GGA-PBE gives cubic TiS2 [Fd-3m] (+1.5% equibiaxial strain in (001)) an energy relative to the unstrained cell of 1.815 meV/atom and a mean in-plane stress, positive in tension of 1.111 GPa.
PET-OMat-S (machine-learned potential) predicts that In2AlAs3 [I-4m2] has a shear modulus (Hill average) of 29.09 GPa, a Young's modulus (Hill average) of 73.94 GPa, an elastic constant C11 of 99.18 GPa, an elastic constant C12 of 22.98 GPa, an elastic constant C13 of 40.67 GPa and an elastic constant C33 of 77.31 GPa.
SevenNet-l3i5 (machine-learned potential) gives Ta4Ru2C3N3 [P-62m] (remark: without LO-TO splitting) a highest zone-center phonon of 715 cm⁻¹.
r²SCAN predicts that K4CdMn3F12 [Cmmm] has a largest spin moment on one atom of 4.620 μB.